Calculated properties

* SrRuSb<sub>2</sub> (P4/nmm): optB86b-vdW (remark: doubtful) electronic density of states near the Fermi level (within about 0.2 eV) 0.402 states/eV per atom